DFT results

## O vacancy with added 2 H near the interface of SiO2 on the polar faces of 4H-SiC, 5.0 Å into a-SiO2 from interface 1, SiO2/4H-SiC(0001) (Si face)
DFT-HSE06 results
remark: one site in one model; the passivant doesn't stay bonded at the defect
net spin moment (charge state +4): 0.00 μB

## interstitial H near the interface of SiO2 on Si(001) (model 2), 3.9 Å into the amorphous SiO2 from interface 1, bonded to 1 H at charge +1, bonded to 1 H at charge -1
DFT-HSE06 results
remark: one site in one model; its rebonding leaves an atom further out short of a bond; the defect moves or rebonds away from this site
net spin moment (charge state +1): 0.00 μB
length of the H atom's shortest bond, to H (charge state +1): 0.745 Å
intrinsic atomic orbital (IAO) charge of the H atom (charge state +1): 0.02 e